We ran DFT (PBEsol) on CaScCuSe3 in P21/m, #11 and found that its calculated smallest direct gap is 0.352 eV.